Simulation summary

As$_{2}$Mg$_{2}$Zn (space group P2$_{1}$/m, monoclinic) was studied in DD-RSH-CAM with spin-orbit coupling, where its calculated excess of the least direct gap over the band gap by DD-RSH-CAM equals 0.28 eV.

Within DD-RSH-CAM with spin-orbit coupling, O$_{6}$Si$_{2}$Zr (space group C2/c, monoclinic) is found to have a calculated excess of the least direct gap over the band gap by DD-RSH-CAM of 0.11 eV.

Within DD-RSH-CAM with spin-orbit coupling, P$_{2}$SrZn$_{2}$ (space group P$\bar{3}$m1, trigonal) is found to have a calculated excess of the least direct gap over the band gap by DD-RSH-CAM of 0.32 eV.

Al$_{2}$GeN$_{4}$Zn (space group Pmn2$_{1}$, orthorhombic) was studied in DD-RSH-CAM with spin-orbit coupling, where its calculated excess of the least direct gap over the band gap by DD-RSH-CAM equals 0.00 eV.

Br$_{2}$Cl$_{2}$Si (space group P2$_{1}$/c, monoclinic) was studied in DD-RSH-CAM with spin-orbit coupling, where its calculated excess of the least direct gap over the band gap by DD-RSH-CAM equals 0.00 eV.

Within DD-RSH-CAM with spin-orbit coupling, GeSe$_{6}$Si$_{2}$ (space group C2/c, monoclinic) is found to have a calculated excess of the least direct gap over the band gap by DD-RSH-CAM of 0.00 eV.

brownmillerite In$_{2}$O$_{5}$Sr$_{2}$ (space group Ima2, orthorhombic) was studied in DD-RSH-CAM with spin-orbit coupling, where its calculated excess of the least direct gap over the band gap by DD-RSH-CAM equals 0.00 eV.

Within DD-RSH-CAM, MgO$_{3}$Si (space group P$\bar{1}$, triclinic) is found to have a calculated excess of the least direct gap over the band gap by DD-RSH-CAM of 0.04 eV.

Within DD-RSH-CAM, wurtzite-derived Mg$_{2}$N$_{3}$P is found to have a calculated excess of the least direct gap over the band gap by DD-RSH-CAM of 0.86 eV.

Al$_{2}$CaO$_{4}$ (space group P6$_{3}$22, hexagonal) was studied in DD-RSH-CAM, where its calculated excess of the least direct gap over the band gap by DD-RSH-CAM equals 0.27 eV.

Ca$_{4}$N$_{2}$S (space group Cmcm, orthorhombic) was studied in DD-RSH-CAM, where its calculated excess of the least direct gap over the band gap by DD-RSH-CAM equals 0.14 eV.

Within DD-RSH-CAM with spin-orbit coupling, As$_{2}$Cd$_{2}$Sr (space group P$\bar{3}$m1, trigonal) is found to have a calculated excess of the least direct gap over the band gap by DD-RSH-CAM of 0.00 eV.